Compound & System & Functional & Remark & E$_{des}$ of the gaseous product [eV] \\
\hline
(101)-oriented α-cristobalite SiO$_{2}$ with 4.9 single surface silanol groups per square nanometer & etch step (*O)3SiH + HF(g) + H2O(g) → (*O)2SiHF + *OH + H2O(g) (HF breaking the Si-O back bond, with H2O as the proton's relay), computational cell spanning 1.63 nm² in the surface plane & HSE06-D3(BJ)//r2SCAN+rVV10 with a ωB97M-V cluster correction & not checked against measurements; a better way to the gas may need less & 0.48 \\